Calculated properties

hexagonal chromium niobium nitride (Cr4NbN5) (space group P-6m2), element: Cr; r²SCAN+U+V; average linear-response Hubbard U (r2SCAN): 6.16 eV; average intersite interaction V with the ligands from r2SCAN linear-response theory: 0.83 eV